scandium monotelluride (ScTe) [P6_3/mmc] | PET-OMat-S (machine-learned potential) | formation energy -1.15 eV/atom
lutetium orthotantalate (LuTaO4) [Immm] | r²SCAN | formation energy -3.47 eV/atom